Simulation summary

Compound & Symmetry & Functional & Remark & Total magnetic moment per atom [μB/atom] \\
\hline
BaRuPb2O6 & R-3 & revTPSS & - & 0.20 \\
FeMnCo$_{2}$Sc$_{2}$Ge$_{4}$ & No. 21 & LDA & not the ground state & 0.16 \\